First-principles data

intermediate formed when Ti(CH₃)₂Cl₂ undergoes gas-phase ligand exchange with Al(CH₃)₃ to yield Ti(CH₃)₃Cl and Al(CH₃)₂Cl, singlet state, after bond formation but before bond cleavage | ωB97X-D3(BJ) | d(Ti–Cl) for the bond broken by the reaction 2.49 Å | Mayer bond order of the Ti–Cl bond broken in the reaction 0.56 | d(Al–C) for the bond broken by the reaction 2.06 Å | Mayer bond order of the Al–C bond broken in the reaction 0.66 | Ti-C bond distance (bond that forms during the reaction) 2.39 Å | Ti-C Mayer bond order (bond formed by the reaction) 0.53
gas-phase protolytic ligand exchange between TiCl₄ and CH₃C(O)OH forming Ti(CH₃C(O)O)Cl₃ and HCl | ωB97X-D3(BJ) | Ti–Cl bond distance (reacting bond, first reactant) 2.16 Å | Mayer bond index for the Ti-Cl bond that reacts in the first reactant 1.20 | Hirshfeld atomic charge on titanium in reactant 1 0.42 e | r(H-O) for the reacting bond of reactant 2 0.97 Å | MBO of the reacting H–O bond in reactant 2 0.95